First-principles data

Task: estimate the HISS result for Au2CuIn in P4/mmm.
Answer: calculated band gap 0.0 eV